When BaLaBi2S6 in P2_1/c, no. 14 is calculated with r²SCAN+rVV10, the n(Ba 5p) per atom summed over filled states is 6.0, the barium 5p band centre (filled states only, valence band top at zero) is -12.95 eV, the n(La 5d) per atom summed over filled states is 1.7, the n(La 4f) per atom summed over filled states is 0.2, the lanthanum 4f band centre (filled states only, valence band top at zero) is -2.05 eV and the n(Bi 6s) per atom summed over filled states is 1.9. When Ga2SnGeS6 in Fdd2, no. 43 is calculated with r²SCAN+rVV10, the n(Ga 4s) per atom summed over filled states is 0.9, the gallium 4s band centre (filled states only, valence band top at zero) is -7.70 eV, the n(Ga 4p) per atom summed over filled states is 1.7, the n(Sn 5s) per atom summed over filled states is 1.9, the tin 5s band centre (filled states only, valence band top at zero) is -5.09 eV and the n(Sn 5p) per atom summed over filled states is 1.4. When Li6TiI8 in R-3m, no. 166 is calculated with r²SCAN+U+rVV10, the n(Ti 3d) per atom summed over filled states is 2.7, the titanium 3d band centre (filled states only, valence band top at zero) is -0.85 eV, the n(I 5p) per atom summed over filled states is 5.6 and the iodine 5p band centre (filled states only, valence band top at zero) is -2.70 eV. When Ba2InMoO6 in I4/mmm, no. 139 is calculated with r²SCAN+U, the n(Ba 5p) per atom summed over filled states is 5.9, the barium 5p band centre (filled states only, valence band top at zero) is -12.09 eV, the n(In 5s) per atom summed over filled states is 0.5, the indium 5s band centre (filled states only, valence band top at zero) is -7.11 eV, the n(In 5p) per atom summed over filled states is 0.7 and the indium 5p band centre (filled states only, valence band top at zero) is -4.97 eV. We ran DFT-r2SCAN on CsBiGeO4 in P2_1/m, no. 11 and found that its n(Cs 5p) per atom summed over filled states is 5.9, its cesium 5p band centre (filled states only, valence band top at zero) is -6.68 eV, its n(Bi 6s) per atom summed over filled states is 1.7, its bismuth 6s band centre (filled states only, valence band top at zero) is -8.11 eV, its n(Bi 6p) per atom summed over filled states is 1.4 and its bismuth 6p band centre (filled states only, valence band top at zero) is -3.22 eV. We ran DFT-r2SCAN on Ba2InGa4Ge3 in P-4m2, no. 115 and found that its n(Ba 5p) per atom summed over filled states is 5.9, its occupied Ba 5p band center relative to the Fermi level is -14.23 eV, its n(In 5s) per atom summed over filled states is 1.2, its occupied In 5s band center relative to the Fermi level is -5.79 eV, its n(In 5p) per atom summed over filled states is 2.1 and its occupied In 5p band center relative to the Fermi level is -3.63 eV. When Y8C3O in R-3m, no. 166 is calculated with r²SCAN+rVV10, the n(Y 4d) per atom summed over filled states is 1.8, the occupied Y 4d band center relative to the Fermi level is -1.84 eV, the n(C 2p) per atom summed over filled states is 3.3, the occupied C 2p band center relative to the Fermi level is -2.20 eV, the n(O 2p) per atom summed over filled states is 4.9 and the occupied O 2p band center relative to the Fermi level is -5.73 eV. When Fe3Al (triiron aluminide) in I4/mmm, no. 139 is calculated with DFT-r2SCAN, the n(Fe 3d) per atom summed over filled states is 6.8, the occupied Fe 3d band center relative to the Fermi level is -2.59 eV, the n(Al 3p) per atom summed over filled states is 2.7 and the occupied Al 3p band center relative to the Fermi level is -3.71 eV. We ran DFT-r2SCAN on LiGaGe in P6_3mc, no. 186 and found that its n(Ga 4s) per atom summed over filled states is 1.1, its occupied Ga 4s band center relative to the Fermi level is -7.79 eV, its n(Ga 4p) per atom summed over filled states is 2.2, its occupied Ga 4p band center relative to the Fermi level is -4.54 eV, its n(Ge 4s) per atom summed over filled states is 1.3 and its occupied Ge 4s band center relative to the Fermi level is -9.55 eV. We ran DFT-r2SCAN on NbCoCuAl in F-43m, no. 216 and found that its n(Al 3p) per atom summed over filled states is 2.6 and its occupied Al 3p band center relative to the Fermi level is -3.64 eV. When C13H16N6O in P-1, no. 2 is calculated with r²SCAN+rVV10, the n(C 2p) per atom summed over filled states is 2.6, the carbon 2p band centre (filled states only, valence band top at zero) is -5.68 eV, the n(H 1s) per atom summed over filled states is 0.6, the hydrogen 1s band centre (filled states only, valence band top at zero) is -6.82 eV, the n(O 2p) per atom summed over filled states is 4.7 and the oxygen 2p band centre (filled states only, valence band top at zero) is -4.34 eV. We ran r²SCAN+rVV10 on Rb2MgZr2Se6 in C2/m, no. 12 and found that its n(Rb 4p) per atom summed over filled states is 6.0, its rubidium 4p band centre (filled states only, valence band top at zero) is -10.94 eV, its n(Zr 4d) per atom summed over filled states is 2.6, its n(Se 4p) per atom summed over filled states is 4.9 and its selenium 4p band centre (filled states only, valence band top at zero) is -2.07 eV. When TaIrCuAl in F-43m, no. 216 is calculated with DFT-r2SCAN, the n(Ta 5d) per atom summed over filled states is 4.1, the tantalum 5d band centre (filled states only, valence band top at zero) is -3.18 eV, the n(Ir 5d) per atom summed over filled states is 8.0, the iridium 5d band centre (filled states only, valence band top at zero) is -3.71 eV, the n(Cu 3d) per atom summed over filled states is 9.7 and the copper 3d band centre (filled states only, valence band top at zero) is -3.36 eV. When Ag3Sn2Ge3P6 in I-43m, no. 217 is calculated with DFT-r2SCAN, the n(Ge 4s) per atom summed over filled states is 1.3, the germanium 4s band centre (filled states only, valence band top at zero) is -10.68 eV, the n(Ge 4p) per atom summed over filled states is 2.4, the n(P 3p) per atom summed over filled states is 3.7 and the phosphorus 3p band centre (filled states only, valence band top at zero) is -4.16 eV. When CeCdPa2O8 in I-4m2, no. 119 is calculated with DFT-r2SCAN, the n(Pa 6d) per atom summed over filled states is 1.5, the protactinium 6d band centre (filled states only, valence band top at zero) is -3.32 eV, the n(Pa 5f) per atom summed over filled states is 1.4, the protactinium 5f band centre (filled states only, valence band top at zero) is -1.75 eV, the n(O 2p) per atom summed over filled states is 4.7 and the oxygen 2p band centre (filled states only, valence band top at zero) is -2.08 eV. We ran DFT-r2SCAN on BaAlSn in Pnma, no. 62 and found that its n(Ba 5p) per atom summed over filled states is 6.0, its occupied Ba 5p band center relative to the Fermi level is -14.17 eV, its n(Al 3p) per atom summed over filled states is 2.2, its occupied Al 3p band center relative to the Fermi level is -2.98 eV, its n(Sn 5s) per atom summed over filled states is 1.5 and its occupied Sn 5s band center relative to the Fermi level is -7.34 eV.